Calculations on Sn_Ga in chalcopyrite copper thiogallate in I-42d (1 out of 8) with mBEEF (remark: doubtful: it includes the strain energy of another functional's geometry) yield a substitution energy of 2.07 eV.
Calculations on a neutral Si vacancy in Ti4SiC2As in P-6m2 (32-atom cell) with r2SCAN yield an average displacement of first-nearest-neighbor atoms away from the defect site of 0.014 angstrom and a maximum displacement of a host atom from its unrelaxed position of 0.180 angstrom.
With r2SCAN+rVV10, we obtain for a (110)-oriented tetragonal Mn2AlSi surface in P4/mmm (8.1-Å-thick slab) a workfunction of 4.71 eV.
With MACE-MPA-0 (machine-learned potential), we obtain for a (11-20)-oriented rhombohedral Au3AgZn4 surface in R-3m (6.6-Å-thick slab) a surface energy γ of 0.65 J m-2.
Calculations on the (11-20) surface of Hf6InN in R-3 (12.6 Å film) with r2SCAN yield an average DOS within approximately ±0.2 eV of the Fermi level of 0.847 states/eV per atom.
Calculations on a neutral Hf-on-Ti antisite in Hf2Ti2CN3 in P4/mmm (32-atom cell, from the pure elements) with AM05 (remark: doubtful: it includes the strain energy of another functional's geometry) yield an energy of formation of -0.19 eV.
With PET-OMAD-S+D3(BJ) (machine-learned potential), we obtain for neutral Zr_Hf in trigonal HfZr2S6 in P-3m1 (relative to the pure elements, supercell of 36 atoms) an energy of formation of -0.13 eV.
With PBEsol, we obtain for monoclinic CsAsH2 in Cm an enthalpy of formation of -0.23 eV/atom.
With PBEsol, we obtain for Cd_Al (site 1 of 2) in monoclinic strontium dialuminate in C2/c (1 out of 16) a total spin magnetic moment of the cell of 1 Bohr magnetons and a largest on-site spin moment of 0.186 Bohr magnetons.
With PBEsol, we obtain for the (10-10) surface of Eu2PBr in R-3m (3.6 Å film) a DOS spin polarization near E_F of 94.76 % and a largest on-site spin moment of 6.889 Bohr magnetons.
Calculations on monoclinic Bi5Sb3S12 in Pm with HSE06+D3 yield a mixing enthalpy with respect to Pnma Sb2S3 and Pnma Bi2S3 of 5.514 meV per atom.
Calculations on a (110)-oriented tetragonal MoIr3Al2 surface in P4/mmm (10.2-Å-thick slab) with MACE-MPA-0 (machine-learned potential) yield a surface energy γ of 2.42 J m-2.